When GaSbI in No. 12 is calculated with r²SCAN+rVV10, the formation enthalpy is -0.23 eV per atom.

We ran r2SCAN on BaMgAuGa2 in No. 44 and found that its volume-normalised absorption cross-section of a small spherical particle in water over 400–700 nm is 16 μm²/μm³ and its volume-normalised absorption cross-section of a small spherical particle in water over 700–1350 nm is 5.8 μm²/μm³.

When LiAcPuO5 in No. 15 is calculated with r²SCAN+U, the closest Pu–O contact distance is 1.95 Å, the closest Li–O contact distance is 2.01 Å and the closest Ac–O contact distance is 2.44 Å.

We ran r²SCAN+rVV10 on C14H10Br2CuN4 in No. 14 and found that its valence-band hole effective mass at an angle of 19° to the reciprocal axis a* is 7.0 m0, its hole effective mass along the b axis is 13 m0 and its effective hole mass along a direction tilted 19° from the c axis is 16 m0.

When Si7C in No. 215 is calculated with r2SCAN, the Si 3p projected DOS at the Fermi level (states/eV per Si atom) is 0.020 and the C 2p projected DOS at the Fermi level (states/eV per C atom) is 0.016.

When BaNpTaO6 in No. 163 is calculated with HSE06, the calculated E_g^dir is 3.12 eV.

We ran r2SCAN on Ti3WMn2 in No. 123 and found that its formation enthalpy is -0.05 eV per atom.

When La3Rh3Ga8 in No. 12 is calculated with r2SCAN, the average volume per atom is 19.2 Å³ per atom.